Calculated properties

V(Zr) in ordered Hf0.5Zr0.5O2 (Pc) (polar orthorhombic phase, Hf and Zr in alternate (001) planes, charge -3, spin 1/2, about C1 symmetry, nucleus: Zr with 7 O at 2.03 to 2.28 Å, 3.2 Å from the atom with the most spin) was studied in r2SCAN on HSE06 geometries (remark: this charge is never the stable one; the isotropic part lacks core polarization; in a test radical the isotropic part was over 25% off the all-electron value), where its axial hyperfine parameter b of ⁹¹Zr (defined by A∥ = a + 2b) equals -0.15 MHz. Within DD-PBE0 on HSE06 geometries, Si on Zr's site in monoclinic ZrO2 (P21/c) (charge +1, spin 1/2, about C1 symmetry, nucleus: Zr with 7 O at 2.08 to 2.19 Å, 2.08 Å from the atom with the most spin) (remark: the isotropic part lacks core polarization) is found to have an axial hyperfine parameter b of ⁹¹Zr (defined by A∥ = a + 2b) of 0.43 MHz.